Simulation summary

cubic KTaO₃, +2.4% biaxial strain parallel to (001) by GW (G0W0 from PBE) -> calculated band gap 3.18 eV; vs observed: unstrained KTaO3 (cubic perovskite, Pm-3m): band gap = 3.57 eV (electroreflectance)
TiTa2N3 (P-6m2) by PBEsol -> calculated band gap 0.00 eV
α-Sn, +2.4% biaxial strain parallel to (111) by WC+SOC -> calculated band gap 0.00 eV; vs observed: unstrained Sn (α (gray tin), Fd-3m): band gap = 0.0 eV (zero-gap)
L21 ScPt₂Sn by LDA -> calculated band gap 0.00 eV
MgGeO₂ (R3̄m, #166) by PBE0@PBE -> calculated band gap 2.54 eV
NiAl₃ (R3̄m, #166) by LDA -> calculated band gap 0.00 eV; vs observed: NiAl3 (Pnma): band gap = 0 eV (metallic, no gap)
K (Fm3̄m, #225) by AM05 -> calculated band gap 0.00 eV; vs observed: K (phase not stated): band gap = 0 eV (a metal, no gap)
Zn₃NSb (Pm3̄m, #221) by LAK -> calculated band gap 0.00 eV
Ga₄PN₃ (P4̄3m, #215) by SCAN (remark: doubtful: so small a gap may close between the k-points) -> calculated band gap 0.04 eV
ordered Si₀.₅Sn₀.₅ (P6̄m2, #187) by HSE06@PBE -> calculated band gap 0.59 eV
wurtzite ZnS (P6₃mc, #186), +1.6% biaxial strain parallel to (0001) by GW (G0W0 from PBE) -> calculated band gap 3.39 eV; vs observed: unstrained ZnS (2H, P63mc): band gap = 3.91 eV (2 K, gap at Gamma)
ordered Sn₀.₆₂₅Si₀.₃₇₅ (P4̄3m, #215) by PBEsol -> calculated band gap 0.00 eV
antifluorite Na2S (Fm-3m), -2% biaxial strain in the (001) plane by HSE06@PBE -> calculated band gap 3.58 eV
B6P (R-3m) by LDA -> calculated band gap 2.45 eV; vs observed: band gap = 3.3 eV (boron carbide type, 300 K, indirect, E perpendicular to c, optical absorption)
wurtzite GaN (P63mc), -1% biaxial strain in the (0001) plane by HSE06@PBE -> calculated band gap 3.26 eV; vs observed: unstrained GaN (P63mc): band gap = 3.45 eV (298 K, direct)
delta-Al₃Ni₂, ε_[0001] = +3%, uniaxial by LDA (VWN) -> calculated band gap 0.00 eV